V6CoPd in Pm-3 / AM05 / density of states within about 0.2 eV of the Fermi level: 1.307 states/eV per atom
Si5Ge6C in P3m1 / r2SCAN / reflectance at 589 nm: 37.73 % / refractive index at 589 nm: 4.145 / extinction coefficient at 589 nm: 0.392 / refractive index at 193 nm: 1.140 / extinction coefficient at 193 nm: 2.857
ordered ScSe0.2S0.8 in Immm, -1.5% [100] uniaxial strain / r2SCAN / volume: 18 Å³ per atom
Cs2Fe3SnF12 in R-3m / r2SCAN / magnetic moment: 0.7 μB per atom
Sr2Pd3CdBi4 in P-4m2 / r2SCAN / volume: 27 Å³ per atom
zeta-Ti4N3 / r2SCAN / formation energy: -1.8 eV per atom
Co2Pt2Ni3 in C2/m, +1.6% uniaxial strain along [010] / HSE03 / density of states within about 0.2 eV of the Fermi level: 0.346 states/eV per atom / spin polarisation near the Fermi level: -34.62 % / largest spin moment on one atom: 2.300 μB / energy relative to the unstrained cell: 5.253 meV/atom / uniaxial stress, positive in tension: -3.361 GPa
RuCo4Ni3 in Pmm2 / BLYP (remark: doubtful: it includes the strain energy of another functional's geometry) / formation energy: 0.1 eV per atom
WPt5 in Amm2 / LDA / density of states within about 0.2 eV of the Fermi level: 0.956 states/eV per atom
BaCa2Cu2Al2 in R-3m / PBEsol / volume: 27 Å³ per atom
TaCoS5 in Cmcm / r2SCAN / density of states within about 0.4 eV of the Fermi level: 0.635 states/eV per atom
GeSi2C2Sn in I-4m2 / r2SCAN / density of states within about 0.2 eV of the Fermi level: 0.125 states/eV per atom